Calculated properties

r²SCAN+U gives Li2 O4 Pu1 Rb2 in C2/m, #12 an average Bader charge of Rb of 0.82 e, an average Bader charge of Li of 0.87 e, an average Bader charge of Pu of 2.32 e and an average Bader charge of O of -1.42 e.